Q: What does PBE0@PBE give for MgCd2ZnTe4 in Cm?
A: The calculated band gap is 2.43 eV.

Q: What does revPBE give for MgTiN2 in P63/mmc?
A: The calculated band gap is 0.00 eV.

Q: What does SCAN give for Li2I3 in R-3c?
A: The calculated band gap is 0.00 eV.

Task: estimate the HSE06 hybrid DFT result for NbNF in Cmmm.
Answer: calculated band gap 0.00 eV

Task: estimate the DFT (PBE) result for BiCoS3 in P4mm (uniaxial strain ∥ [001]: +2%, transverse dimensions constant).
Answer: calculated band gap 0.00 eV

Task: estimate the DFT (PBE) result for Cr3Si-type Ta3Si (uniaxial strain ∥ [110]: +3%).
Answer: calculated band gap 0.00 eV
Measurements on unstrained Ta3Si (A15, Pm-3n) find a band gap of 0 eV (a metal, no gap).

Task: estimate the HSE06+D3(BJ) result for hexagonal Gd2O3 in P-3m1 (uniaxial strain ∥ [1-100]: -3%).
Answer: calculated band gap 5.51 eV
Experimentally, unstrained Gd2O3 (bixbyite, Ia-3) has a band gap of 5.3 eV.

Task: estimate the HSE06 hybrid DFT result for Fe4Co4CN in P4/mmm.
Answer: calculated band gap 0.00 eV

Q: What does PBE0 give for ZnSnSi2O7 in C2?
A: The calculated band gap is 5.53 eV.

Task: estimate the DFT (PBE) result for ordered Ge0.5Si0.5O2 in P21 (+1.5% isotropic strain within the (001) plane).
Answer: calculated band gap 3.95 eV

Q: What does r2SCAN meta-GGA give for SnBi2P2I2 in R3m (pressure: 6 GPa)?
A: The calculated band gap is 0.00 eV.

Q: What does DFT (PBEsol) give for CdHgZn2S4 in P3m1 (+3% isotropic strain within the (0001) plane)?
A: The calculated band gap is 0.67 eV.

Task: estimate the r2SCAN meta-GGA result for a sheet of GeSb2Se2Te2 (+1% uniaxial strain in its plane, at right angles to a shortest lattice vector).
Answer: calculated band gap 0.54 eV

Task: estimate the HSE06@PBE result for A-type Y2O3 (-1% isotropic strain within the (10-10) plane).
Answer: calculated band gap 5.96 eV
When unstrained Y2O3 (Ia-3) is measured, the band gap is 5.6 eV (approximate value).

Task: estimate the DFT (PBE) result for Ga3AlNAs3 in Cm.
Answer: calculated band gap 0.00 eV

Task: estimate the HSE06@PBE result for LaYAl2O6 in R32.
Answer: calculated band gap 6.68 eV